First-principles data

the reaction MoO(NH2)Cl* + H* → MoO(NH2)* + HCl* on Mo/N-terminated β-Mo2N(001) by optB88-vdW//rev-vdW-DF2 (remark: this method puts whole depositions too far uphill) => reaction energy (each species adsorbed separately) 1.71 eV
(0001) surface of ruthenium carrying 4.0 F per nm² on the terrace, etch step *RuF + *F → RuF2(g) (the Ru is an adatom, and takes F from the terrace), 1.01 nm² surface cell by RPBE//r²SCAN+rVV10 (remark: not checked against measurements; the open-shell product is less sure) => reaction energy (to the separated products) 3.10 eV, desorption energy of the gaseous product 2.77 eV, desorption energy of the gaseous product (from its lowest adsorbed form found) 2.74 eV
a-Al2O3 (7.2 OH/nm²), reaction O-H* + Mo(MeCp)(CO)2(NO) → O-Mo(CO)2(NO)* + MeCpH (Mo(MeCp)(CO)2(NO) = dicarbonyl(methylcyclopentadienyl)(nitrosyl)molybdenum), 1.11 nm² supercell by HSE06-D3(BJ)//r²SCAN+rVV10 (remark: not checked against measurements; one patch of a glass that a learned potential made; the slab has a lower form) => reaction energy (from the separated reactants to the adsorbed products) -0.06 eV, reaction energy (from the separated reactants to the separated products) 0.73 eV, reaction energy (from the separated reactants to the separated products, with the surface annealed) 0.42 eV, desorption energy of the gaseous product 0.80 eV
reaction cyclo[CH(SiH2)CHCHCHCH]* → (Cp)* + SiH2* on Ni/Si-terminated NiSi(010) (axes b < a < c) by optB88-vdW//rev-vdW-DF2 (remark: not checked against measurements) => reaction energy (each species adsorbed separately) -0.26 eV
hydrogen-terminated silicon (110) surface with one H atom on each topmost Si, reaction BuSH → SBu* + H* (by S-H scission, opening one of the surface's Si-Si bonds; BuSH = butanethiol), 1.25 nm² supercell by optB88-vdW//r²SCAN+rVV10 (remark: not checked against measurements) => reaction energy (from the separated reactants to the adsorbed products) -0.43 eV
reaction Co(Cp)* → Co* + (Cp)* on Co/Si-terminated CoSi2(110) by optB88-vdW//rev-vdW-DF2 (remark: this method puts whole depositions too far uphill) => reaction energy (each species adsorbed separately) -0.53 eV
the reaction Co(CH2CHCH2)* → Co* + CH2CHCH2* on Co/Si-terminated CoSi(100) precovered with 15.4 Si per nm², 1.17 nm² cell by RPBE//rev-vdW-DF2 (remark: this method puts whole depositions too far uphill; the surface itself rearranges; the layer rearranges into a higher form than its reference, and a lower one may exist) => reaction energy (each species adsorbed separately) -0.77 eV
bare Ir(111), reaction SiMe3(NMe2) → SiMe3* + NMe2* (SiMe3(NMe2) = (dimethylamino)trimethylsilane), 1.02 nm² cell by rev-vdW-DF2//r²SCAN+rVV10 (remark: not checked against measurements; a structure isn't fully relaxed) => reaction energy (from the separated reactants to the adsorbed products, with the surface annealed) -1.41 eV
loss of one H atom from adsorbed CH2NCHC(CH2)O to the Cu(111) surface, leaving CH2C(O)CHNCH* and H* by rev-vdW-DF2 (remark: not checked against measurements) => reaction energy (each species adsorbed separately) 0.75 eV
a-SiO2 (4.1 OH/nm²), reaction [C7H17NO2Si]H* + MoCl5 → [C7H17NO2Si]MoCl4* + HCl at a full inhibitor layer of (3-aminopropyl)triethoxysilane (bound by APTES + H* → SiC7H18NO2* + C2H6O; 1.4 per nm²), 1.45 nm² supercell by rev-vdW-DF2//r²SCAN+rVV10 (remark: not checked against measurements; one patch of a glass that a learned potential made; the slab has a lower form) => reaction energy (from the separated reactants to the adsorbed products) -0.50 eV
loss of one H atom from adsorbed CH3CH2CH2CH2 to the Al/Rh-terminated RhAl(110) surface, leaving CH3CH2CH2CH* and H* by rev-vdW-DF2 (remark: not checked against measurements) => reaction energy (each species adsorbed separately) 0.21 eV
a-HfO2 (6.7 OH/nm²), reaction O-H* + Hf(MeCp)2Me(OMe) → O-Hf(MeCp)2(OMe)* + CH4 (Hf(MeCp)2Me(OMe) = methoxo(methyl)bis(methylcyclopentadienyl)hafnium) at a full inhibitor layer of bis(dimethylamino)dimethylsilane (bound by SiMe2(NMe2)2 + H* → SiC4H12N* + C2H7N; 1.7 per nm²), 1.19 nm² supercell by rev-vdW-DF2//r²SCAN+rVV10 (remark: not checked against measurements; a surface atom is drawn up, over an unknown barrier; one patch of a glass that a learned potential made) => reaction energy (from the separated reactants to the adsorbed products) -0.82 eV